Calculated properties

Crystal; Space group; System; Theory; Remark; Result
Co1 Cu1 W1; #107; constrained to the WRuCu lattice; GGA-PBEsol; doubtful: two programs disagree under PBEsol; optical extinction coefficient at a wavelength of 589 nm 3.568
Ge1 Ir2 Mn1; #225; -; PET-OMat-S (machine-learned potential); -; lowest zone-centre optic mode frequency (negative when imaginary) 105.0 1/cm
Al1 In4 P4 Sb1; #160; ε = +1% along [0001], all other strain components zero; GFN1-xTB (tight binding); -; "E(ε) − E(0) 0.897 meV per atom; longitudinal stress in uniaxial tension (+) or compression (−) 1.081 GPa"
Au1 Ge2 Sr1; #63; +2% biaxial strain parallel to (001), zero out-of-plane strain; r2SCAN meta-GGA; -; "nearest-neighbor distance averaged over all atoms 2.801 Å; shortest center-to-vertex distance in the Ge coordination polyhedron 2.563 Å; maximum first-shell bond length around germanium 2.728 Å"
Fe3 Mn1 Ni1 Pd3; #25; -; mBEEF; -; "spin polarisation near the Fermi level -57.79 %; highest spin moment of any atom 3.950 Bohr magnetons"
Pd1 Pt1 Rh6; #65; -; HSE06 hybrid DFT; -; DOS near EF (about ±0.2 eV) 1.021 states/eV per atom
Ag5 Nb1 Zn4; #123; -; HSE06 hybrid DFT; -; average volume per atom 16.3 Å3/atom
Mo2 N1 O5 Sr2; #123; -; GGA-PBEsol; -; "DOS near EF (about ±0.2 eV) 0.235 states/eV per atom; Hill-averaged shear modulus GH 104.3 GPa; isotropic Young's modulus in the Voigt–Reuss–Hill (VRH) scheme 267.3 GPa; c11 398.6 GPa; c12 117.8 GPa; c13 101.5 GPa"